| Compound | Case | Theory | Remark | Result |
|---|---|---|---|---|
| a-SiO2 surface at a coverage of 4.1 Si-CH3 nm⁻² | etch step (*O)3Si(CH3) + HF(g) → (*O)2SiF(CH3) + *OH (HF breaking the Si-O back bond), initial coordination shell of the reacting Si: 3 O at 1.61, 1.64 and 1.66 Å plus 1 C at 1.84 Å, scissile bond 1.66 Å, supercell area 1.45 nm² | transition-state theory on HSE06-D3(BJ)//r2SCAN+rVV10 with a ωB97M-V cluster correction | r2SCAN+rVV10 missed its lab check on barriers; may include the release of crowding strain; one patch of a glass that a learned potential made; one site of one small amorphous model | log10 of the rate of crossing the barrier in s⁻¹ (from the gas at 1 Torr, per free site, 25 °C) -12.5; log10 of the rate of crossing the barrier in s⁻¹ (from the gas at 1 Torr, per free site, 250 °C) -6.0; log10 of the rate of crossing the barrier in s⁻¹ (from the gas at 1 Torr, per free site, 600 °C) -2.5; log10 of the rate constant of crossing the barrier in s⁻¹ (from the adsorbed state, 25 °C) -8.9; log10 of the rate constant of crossing the barrier in s⁻¹ (from the adsorbed state, 250 °C) 0.0; log10 of the rate constant of crossing the barrier in s⁻¹ (from the adsorbed state, 600 °C) 4.7 |
| Si(111) capped by a monolayer of H, one on each topmost Si | etch step (*Si)3SiH + HCl(g) → (*Si)2SiHCl + *SiH (HCl breaking the Si-Si back bond), in-plane supercell area: 1.15 nm2 | transition-state theory on RPBE//r2SCAN+rVV10 | r2SCAN+rVV10 missed its lab check on barriers | log10 of the rate of crossing the barrier in s⁻¹ (from the gas at 1 Torr, per free site, 25 °C) -31.0; log10 of the rate of crossing the barrier in s⁻¹ (from the gas at 1 Torr, per free site, 250 °C) -16.3; log10 of the rate of crossing the barrier in s⁻¹ (from the gas at 1 Torr, per free site, 600 °C) -8.4 |
| Ge(100)-2×1 with the dangling bond of every dimer atom saturated by one H | etch step (*Ge)2(*GeH)GeH + MeOH(g) → (*Ge)2(*GeH)Ge(OCH3) + H2(g) (MeOH replacing H), lateral cell size: 1.28 nm² | transition-state theory on rev-vdW-DF2//r2SCAN+rVV10 | r2SCAN+rVV10 missed its lab check on barriers | log10 of the rate of crossing the barrier in s⁻¹ (from the gas at 1 Torr, per free site, 25 °C) -17.8; log10 of the rate of crossing the barrier in s⁻¹ (from the gas at 1 Torr, per free site, 250 °C) -9.3; log10 of the rate of crossing the barrier in s⁻¹ (from the gas at 1 Torr, per free site, 600 °C) -4.7; log10 of the rate constant of crossing the barrier in s⁻¹ (from the adsorbed state, 25 °C) -12.3; log10 of the rate constant of crossing the barrier in s⁻¹ (from the adsorbed state, 250 °C) -2.2; log10 of the rate constant of crossing the barrier in s⁻¹ (from the adsorbed state, 600 °C) 3.2 |
| β-Si3N4(0001), surface coverage 6.0 NH2 nm⁻² and 6.0 NH nm⁻² | reaction N-HfCl(NH2)2* + NH3 → N-Hf(NH2)3* + HCl (co-reactant's ligand exchange; following N-H* + HfCl4 → N-HfCl3* + HCl and then N-HfCl3* + NH3 → N-HfCl2(NH2)* + HCl and then N-HfCl2(NH2)* + NH3 → N-HfCl(NH2)2* + HCl; the grafted Hf is bonded to one N and three NH2 of the surface), 1.50 nm² simulation cell | transition-state theory on ωB97M-V//r2SCAN+rVV10 | r2SCAN+rVV10 missed its lab check on barriers; the products lie above the transition state | log10 of the rate of crossing the barrier in s⁻¹ (from the gas at 1 Torr, per free site, 100 °C) -3.8; log10 of the rate of crossing the barrier in s⁻¹ (from the gas at 1 Torr, per free site, 200 °C) -2.5; log10 of the rate of crossing the barrier in s⁻¹ (from the gas at 1 Torr, per free site, 300 °C) -1.7; log10 of the rate of crossing the barrier in s⁻¹ (from the gas at 1 Torr, per free site, 400 °C) -1.0; log10 of the rate constant of crossing the barrier in s⁻¹ (from the adsorbed state, 100 °C) 0.6; log10 of the rate constant of crossing the barrier in s⁻¹ (from the adsorbed state, 200 °C) 2.9 |
| clean Si0.5Ge0.5(001)-2×1, strained to the lattice of Si (−2.0%) | reaction AsH3(g) → AsH2* + H* (dissociative adsorption) at the two atoms of one dimer (bare Si and bare Si), 2.36 nm² cell | transition-state theory on r2SCAN+rVV10 | this method missed its lab check on barriers; one random arrangement of the alloy | log10 of the rate of crossing the barrier in s⁻¹ (from the gas at 1 Torr, per free site, 400 °C) 4.6; log10 of the rate of crossing the barrier in s⁻¹ (from the gas at 1 Torr, per free site, 600 °C) 4.1; log10 of the rate of crossing the barrier in s⁻¹ (from the gas at 1 Torr, per free site, 800 °C) 3.9; log10 of the rate of crossing the barrier in s⁻¹ (from the gas at 1 Torr, per free site, 1000 °C) 3.7; log10 of the rate constant of crossing the barrier in s⁻¹ (from the adsorbed state, 400 °C) 7.4; log10 of the rate constant of crossing the barrier in s⁻¹ (from the adsorbed state, 600 °C) 8.6 |